Computed values

sulfur at the coincidence-lattice interface between Mo(110) and the Si-terminated (111) face of cubic 3C-SiC, one solute atom per 0.84 nm², matched at 6:5 surface cells, rotated by 19.5°, SiC strained by 2.3% and 0.2%; PBEsol (remark: the same calculation in r2SCAN missed its lab check; an idealized interface, with no sites tried inside the SiC); solute-induced change in the work of separation per solute atom in the Rice-Wang model, solute on the Mo side after fracture (negative = embrittling): -2.49 eV
Pt(111) surface carrying 1.2 adsorbed iodine atoms per nm², with no termination before adsorption, removal of one surface atom as Pt(g), 0.80 nm² cell; r2SCAN+rVV10 (remark: not checked against measurements; an upper bound; r2SCAN+rVV10's magnetism here may be an artefact); ΔE_removal at the most favorable site found, with any ligands drawn from the surface: 7.13 eV
amorphous InGaZnO₄ generated with a cooling rate of 3 K/ps, Zn atom (bonded to 4 O; 2.12 Å from the defect) at an O vacancy (charge +2; the missing O was bonded to 1 Ga and 2 Zn; nearest metals Ga at 2.0 Å, Zn at 2.1 Å, Zn at 2.7 Å, Ga at 3.1 Å and Ga at 3.1 Å); r²SCAN (remark: such values missed their lab check; a learned potential made the glass; the structure isn't a minimum in HSE06; includes a lasting rearrangement of the glass; the sign means little, as η is near 1); ⁶⁷Zn quadrupole coupling C_Q (eQV_zz/h): 14.5 MHz; electric field gradient asymmetry parameter: 0.98
one added water molecule (whole or as two hydroxyls) in amorphous In-Ga-Zn oxide (In:Ga:Zn = 1:1:2), at a site beside a void where it rests at charge 0 as two hydroxyls, with O bonded to Ga at 1.87 Å, Zn at 2.03 Å, and O bonded to Zn at 2.04 Å, Zn at 2.19 Å, In at 2.19 Å, Fermi level at the conduction band minimum, against water vapour; HISS (remark: a learned potential made the glass; not checked against measurements, and a related check on crystals missed; without dispersion; one site in one model; includes a lasting rearrangement of the glass); formation energy in charge state 0: -0.92 eV
the reaction Ni(acac)* + H* → Ni* + Hacac* on Ni(111), Hacac: acetylacetone (enol), acac: acetylacetonate; harmonic transition-state theory on r2SCAN+rVV10//rev-vdW-DF2 (remark: the same calculation in rev-vdW-DF2 missed its lab check on barriers; the saddle is only one stage's, and another may be higher; DFT didn't follow the whole path); common logarithm of the rate constant of the forward reaction in s⁻¹ per site, at 200 °C and unit coverages: -3.5; common logarithm of the rate constant of the forward reaction in s⁻¹ per site, at 300 °C and unit coverages: -0.9; common logarithm of the rate constant of the forward reaction in s⁻¹ per site, at 400 °C and unit coverages: 1.0; log10 of the reverse rate constant in s⁻¹ at 300 °C, per site at unit coverages: 9.6
RuO(OH)* → RuO* + OH* on Ru(101̄1); rev-vdW-DF2 (remark: this method puts whole depositions too far uphill); ΔrE for separately adsorbed species: 0.13 eV
the gas-phase dissociation EtCOMe → CH3CH2CO + CH3, parent molecule: 2-butanone; PBE0-D3(BJ)//ωB97X-D3(BJ) (remark: not checked against measurements); bond dissociation energy D_0: 3.52 eV
dissociative electron capture by In(OAc)₃ in the gas phase giving In(OAc)₂ + OAc⁻; r2SCAN-D4//ωB97X-D3(BJ) (remark: not checked against measurements); thermochemical threshold at 0 K: 0.91 eV
ZrO₂ (Pca2₁) doped with Si at 6.25% of the cation sublattice, (001) film at -1% biaxial strain, one quasi-random Zr30Si2O64 cell, uniform polarization reversal with the polar and spacer layers swapping roles; r2SCAN+rVV10 (remark: this method missed its lab check; real films switch at far lower fields); intrinsic coercive field for forward switching, from the steepest slope of the energy path: 12.0 MV/cm; intrinsic coercive field from the maximum slope of the switching path, backward: 12.4 MV/cm
4H-silicon carbide, platinum at an interstitial site, net spin 0 μB at charge +2 and 1 μB at charge +1; DD-r2SCAN; (+2/+1) charge transition level above the VBM: 0.74 eV; (+2/+1) charge transition level below the CBM: 2.76 eV
gaseous Ir(NH2)3, name: triamidoiridium; ωB97M-V//ωB97X-D3(BJ); iridium 5d content of the orbital vacated by vertical electron removal: 71 %; iridium 6s content of the orbital vacated by vertical electron removal: 24 %; nitrogen 2p content of the orbital vacated by vertical electron removal: 4 %; r_rms of the orbital vacated on vertical ionisation: 1.3 Å
La-substituted polar orthorhombic ZrO₂ with La on 6.25% of cation sites and 1.56% of the O sites vacant to compensate it, (111) film at -3% biaxial strain, one quasi-random Zr30La2O63 cell, single domain, axis 1 the long one and 3 along the polarization as counted from fluorite; r2SCAN+rVV10 (remark: not checked against measurements); out-of-plane d33,f of a substrate-clamped film: -12.30 pm/V